When Cd-doped wurtzite ZnS with Cd on 4.17% of cation sites (stress-free, one quasi-random Zn46Cd2S48 cell, uniform polarization reversal through the layered hexagonal structure) is calculated with r²SCAN (remark: the same calculation in r2SCAN+rVV10 missed its lab check; real films switch at far lower fields), the intrinsic Ec from the steepest slope of the path (forward) is 30.9 MV/cm and the intrinsic Ec from the steepest slope of the path (backward) is 30.9 MV/cm.

When Be/Si co-substituted wurtzite AlN with cation-site fractions of 16.7% Be and 16.7% Si (stress-free, one quasi-random Al32Be8Si8N48 cell, uniform polarization reversal through the layered hexagonal structure) is calculated with LDA (remark: the same calculation in r2SCAN+rVV10 missed its lab check; real films switch at far lower fields), the intrinsic Ec from the steepest slope of the path (forward) is 31.8 MV/cm and the intrinsic Ec from the steepest slope of the path (backward) is 32.1 MV/cm.

When Hf0.5Zr0.5O2 (Pca2₁) ((101) film at +1% biaxial strain, one quasi-random Hf16Zr16O64 cell, uniform polarization reversal with the polar and spacer layers swapping roles) is calculated with r²SCAN+rVV10 (remark: this method missed its lab check; another path to the same state is lower; real films switch at far lower fields), the intrinsic Ec from the steepest slope of the path (forward) is 16.7 MV/cm and the intrinsic Ec from the steepest slope of the path (backward) is 16.2 MV/cm.

When polar o-HfO2 (Pca21) with 12.5% La on the cation sublattice, 3.12% compensating vacancies on the O sublattice and sequential dopant filling of neighboring cation planes normal to the a axis (stress-free, Hf28La4O62 cell, uniform polarization reversal with oxygen crossing the cation planes, through Pbcm) is calculated with r²SCAN+rVV10 (remark: this method missed its lab check; includes an atom's hop to another site; real films switch at far lower fields), the intrinsic Ec from the steepest slope of the path (forward) is 19.0 MV/cm and the intrinsic Ec from the steepest slope of the path (backward) is 19.1 MV/cm.

When polar orthorhombic (Pca21) HfO2 with Al on 6.25% of the cation sites and Nb on 6.25% of the cation sites ((001) film at 0% biaxial strain, one quasi-random Hf28Al2Nb2O64 cell, uniform polarization reversal through the tetragonal structure) is calculated with r²SCAN+rVV10 (remark: this method missed its lab check; the tetragonal structure is distorted; real films switch at far lower fields), the intrinsic Ec from the steepest slope of the path (forward) is 14.0 MV/cm and the intrinsic Ec from the steepest slope of the path (backward) is 14.3 MV/cm.

When polar orthorhombic (Pca21) ZrO2 with La on 6.25% of the cation sites and W on 3.12% of the cation sites (stress-free, one quasi-random Zr29La2WO64 cell, uniform polarization reversal through the tetragonal structure) is calculated with r²SCAN+rVV10 (remark: this method missed its lab check; real films switch at far lower fields), the intrinsic Ec from the steepest slope of the path (forward) is 6.1 MV/cm and the intrinsic Ec from the steepest slope of the path (backward) is 8.1 MV/cm.

We ran LDA on polar orthorhombic (Pca21) ZrO2 with Sn on 6.25% of the cation sites ((111) film at 0% biaxial strain, one quasi-random Zr30Sn2O64 cell, uniform polarization reversal with the polar and spacer layers swapping roles) (remark: the same calculation in r2SCAN+rVV10 missed its lab check; real films switch at far lower fields) and found that its intrinsic Ec from the steepest slope of the path (forward) is 10.3 MV/cm and its intrinsic Ec from the steepest slope of the path (backward) is 10.3 MV/cm.

When Ca/Ti co-substituted wurtzite Al0.75Sc0.25N with cation-site fractions of 8.33% Ca and 8.33% Ti (stress-free, one quasi-random Al28Sc12Ti4Ca4N48 cell, uniform polarization reversal through the layered hexagonal structure) is calculated with r²SCAN+rVV10 (remark: this method missed its lab check; real films switch at far lower fields), the intrinsic Ec from the steepest slope of the path (forward) is 12.6 MV/cm and the intrinsic Ec from the steepest slope of the path (backward) is 10.5 MV/cm.

When polar orthorhombic (Pca21) HfO2 with uncompensated vacancies on 3.12% of the O sites ((111) film at 0% biaxial strain, Hf32O62 cell, uniform polarization reversal with oxygen crossing the cation planes, through Pbcm) is calculated with r²SCAN+rVV10 (remark: this method missed its lab check; real films switch at far lower fields), the intrinsic Ec from the steepest slope of the path (forward) is 16.6 MV/cm and the intrinsic Ec from the steepest slope of the path (backward) is 16.7 MV/cm.